Within r2SCAN, Sc2CuSe [Pnma, no. 62] is found to have a volume of 19.2 Å³/atom.

Within r2SCAN, LaMn2Si2 [I4/mmm, no. 139] is found to have a formation enthalpy of -0.63 eV atom⁻¹.

Within r2SCAN, CaCd2P2 [P-3m1, no. 164] (temperature: 300, carriers: electrons, doping: 19) is found to have an effective POP energy of 36 meV and a P-wave modulus (AMSET input) of 113 GPa.

Within HSE06, KCuZrS3 [Cmcm, no. 63] is found to have a formation enthalpy of -1.44 eV atom⁻¹.

Ca2CuFeO3Se [P4/nmm, no. 129] was studied in PBEsol+U, on the structure from r²SCAN, where its high-frequency dielectric constant equals 7.07.

Within r2SCAN, Pb2TeSe [R-3m] is found to have a formation enthalpy of -0.58 eV atom⁻¹.

Within r2SCAN, Zr2Co2Pb [Cmmm, no. 65] is found to have a site magnetic moment (max.) of 1.25 μ_B, a magnetisation μ0M of 0.00 T, an absolute value of the spin polarization at EF of 0.00 % and a magnetic energy difference ΔE = E_other − EFM (lowest-energy other order) of -14 meV per magnetic atom.

Within PBEsol, alpha-germanium telluride is found to have a PBEsol orientation-averaged coefficient of linear thermal expansion α at room temperature in the full quasiharmonic approximation of 13.6 ppm/°C, a proportion of the positive thermal expansion contribution cancelled by negative-Grüneisen phonons at room temperature in PBEsol of 5 %, a minimum principal thermal expansion coefficient at room temperature (PBEsol) of -0.6 ppm/°C and a maximum linear thermal expansion coefficient over all directions at room temperature (PBEsol) of 19.1 ppm/°C. In the lab, GeTe (R3m) shows a linear thermal expansion coefficient of 23 10⁻⁶/K (298 K).

Within r²SCAN+DMFT at 600 K with no U on the anions, paramagnetic, from the conductivity under 0.5 eV, Ca2NiO4 [I4/mmm, no. 139] is found to have a ħω_p (DMFT, σ(ω) integrated from 0 to 0.5 eV) of 3.07 eV.

The (210) surface of SrRuO3 [Pnma] was studied in r2SCAN, where its workfunction equals 4.21 eV. When SrRuO3 (Pnma) is measured, the work function is 5.3 eV (approximate value).

Sc3GaS [Pnma, no. 62] was studied in r2SCAN, where its formation enthalpy equals -1.16 eV atom⁻¹.

Within r²SCAN+rVV10, KTlGeS3 [C2/m, no. 12] is found to have a magnetic moment per atom of 0.00 Bohr magnetons per atom.

Li2ThPt2 [R-3m, no. 166] was studied in r2SCAN, where its formation enthalpy equals -0.90 eV atom⁻¹.

Within HSE06+D3, Al2SiTe [I-42d, no. 122] is found to have a calculated minimum direct band gap of 1.51 eV, a calculated band gap including spin-orbit coupling of 1.39 eV and a ρ_calc of 3.43 g/cm³.

Within r²SCAN+D4, 1T-titanium diselenide is found to have a shear modulus G of 23 GPa and a Young's modulus E of 56 GPa.

FePd2Pt5 [I4/mmm] was studied in r2SCAN, where its shear modulus G equals 77 GPa and its Young's modulus E equals 208 GPa.

Ba3Rh2In2 [C2/m, no. 12] was studied in r²SCAN+rVV10 (remark: the magnetic order is undecided), where its magnetic moment per atom equals 0.09 Bohr magnetons per atom.

Cu2BeSnTe4 [I-4] (temperature: 600, carriers: holes, doping: 19) was studied in r2SCAN, where its ratio of the maximum p-type power factor along the best axis to the worst-axis power factor at the same carrier concentration (AMSET, 600 K) equals 1.0, its figure of merit zT at 600 K and optimal hole doping, using an assumed value of κl equals 0.78, its valence-band deformation potential equals 2.1 eV, its ion-clamped dielectric constant passed to AMSET equals 13.4 and its static permittivity entered in the AMSET transport calculation equals 15.0.

Within r2SCAN, BaPdGa6 [P4/mmm, no. 123] is found to have a volume of 20.2 Å³/atom.

gallium(III) telluride (Ga2Te3) [Cc, no. 9] was studied in G0W0 with the Wannier-Mott model (from r²SCAN), where its lowest G₀W₀-BSE excitation energy at Q = 0 equals 1.78 eV.

Within r2SCAN, Pb2TeO5 [C2/c, no. 15] is found to have a ρ_calc of 8.70 g/cm³, a formation energy ΔEcp relative to the most competing phases of -29 meV/atom and a crystal binding energy relative to isolated atoms of 4.02 eV atom⁻¹. Experimentally, it has a density of 8.806 g/cm³ (ottoite, calculated from X-ray cell).

Within r²SCANh, La3Ga5SiO14 [P3] is found to have a calculated minimum direct band gap of 5.40 eV, a ρ_calc of 5.76 g/cm³ and a formation energy ΔEcp relative to the most competing phases of 1 meV/atom. Experimentally, La3Ga5SiO14 (P321) has a density of 5.75 g/cm³ (single crystal).

HgAs2 [P-3m1, no. 164] was studied in HSE06, intrinsic part, bands filled at 300 K, where its spin Hall conductivity (HSE06) equals -6 ħ/e S/cm and its SHC for spin along the spin-current direction (HSE06) equals 1 ħ/e S/cm.

Within Boltzmann equation in r²SCAN, PbSb2O6-type strontium metaantimonate is found to have a r2SCAN BTE coherent share of κ_lat at room temperature of 1.93 %, a lattice thermal conductivity anisotropy ratio κ_max/κ_min at room temperature (BTE, r2SCAN) of 2.66, a smallest principal value of the lattice thermal conductivity tensor at room temperature from the Boltzmann transport equation with r²SCAN of 4.90 W m⁻¹ K⁻¹, a mean phonon Γ/ω at room temperature (r2SCAN BTE) of 0.96 % and an average lattice thermal conductivity at room temperature (r2SCAN) of 10.31 W m⁻¹ K⁻¹.